Simulation summary

TiVSi4 [Amm2], +2.4% biaxial strain in the (001) plane
functional: DFT (PBEsol)
longest Ti–neighbour distance in the first coordination sphere: 2.767 angstrom
relative change in the (001) interplanar spacing: -1.709 %